DFT (r2SCAN) run on GaFe14Ge [Cmmm] finished: ρλ along the worst axis = 13.6 ×10⁻¹⁶ Ω m², current spin polarization = 59 %
DFT (r2SCAN) run on TiTa6Nb5 [Immm] finished: unscreened Drude ħω_p = 5.46 eV, smallest principal Drude plasma energy ħω_p = 5.16 eV, lowest plasmon frequency = 13.82 eV, −ε′/ε″ (633 nm) = 0.40, α_s (opaque sample) = 31 %, fraction of daylight transmitted by a 10-nm-thick film = 34 %
DFT (r2SCAN) run on In4Pd2Sc5 [Pbam] finished: average Bader volume per Sc atom = 12.4 Å³, average Bader volume per Pd atom = 24.9 Å³, average Bader volume per In atom = 29.1 Å³
r2SCAN+U run on MnSrTl2F6 [Pmmn] finished: number of 6s electrons per thallium atom in filled states = 1.9, DOS-weighted average of E − E_VBM over occupied Tl 6s states = -3.91 eV, number of 6p electrons per thallium atom in filled states = 0.5, DOS-weighted average of E − E_VBM over occupied Tl 6p states = -4.19 eV, number of 3d electrons per manganese atom in filled states = 5.1, DOS-weighted average of E − E_VBM over occupied Mn 3d states = -1.68 eV
DFT (r2SCAN) run on Y5Ga2B8 [P4/mbm] finished: absorption cross section per unit volume of a small sphere in water from 400 to 700 nm = 19 μm²/μm³, absorption cross section per unit volume of a small sphere in water from 700 to 1350 nm = 6.9 μm²/μm³
r2SCAN+rVV10 run on Gd2TeS2 [P-3m1] finished: average Bader volume per Gd atom = 17.6 Å³, average Bader volume per Te atom = 42.5 Å³, average Bader volume per S atom = 28.3 Å³
DFT (r2SCAN) run on AgSc3N [P4/mbm] finished: 450 nm reflectance = 38 %, 550 nm reflectance = 43 %, 633 nm reflectance = 42 %, 650 nm reflectance = 43 %
DFT (r2SCAN) run on Ir2Co [Immm] finished: lightness (L*) = 87, redness (a*) = 0.00, b* value = -1, chroma (C*_ab) = 1
DFT (r2SCAN) run on PdIrMg2 [Fm-3m], recoil-free γ-ray resonance absorption by iridium-193 finished: chemical isomer shift of Ir relative to iridium metal = -0.33 mm/s, Ir quadrupole splitting = 0.00 mm/s
DFT (r2SCAN) run on Ca2Cu3Ge [P63/mmc] finished: unscreened Drude ħω_p = 3.50 eV, lowest plasmon frequency = 12.53 eV, −ε′/ε″ (633 nm) = 0.18, α_s (opaque sample) = 42 %, fraction of daylight transmitted by a 10-nm-thick film = 27 %, width of the hyperbolic region = 0.00 eV
DFT (r2SCAN) run on RuMnNbTi [P4mm] finished: ρλ along the worst axis = 22.9 ×10⁻¹⁶ Ω m²
r2SCAN+rVV10 run on Cs6AtBr5 [C2/m] finished: energy above the hull (EAH) = 49 meV atom⁻¹, D_calc = 3.96 g cm⁻³, ΔE_f with SOC = -1.916 eV/atom
DFT (r2SCAN) run on MgCaSi [P-62m] finished: energy spacing of the two uppermost valence bands = 0.11 eV
r2SCAN+U+rVV10 run on Fe2CuCl8 [C2/m] finished: average volume per atom = 24.7 Å^3/atom
DFT (r2SCAN) run on AlNi9Sc2 [P4/mmm] finished: μ_0M = 0.17 T, spin polarization at E_F = -75 %
DFT (r2SCAN) run on Zn3PtNi2Zr3 [P-62m] finished: absorption cross section per unit volume of a small sphere in water from 400 to 700 nm = 13 μm²/μm³, absorption cross section per unit volume of a small sphere in water from 700 to 1350 nm = 6.4 μm²/μm³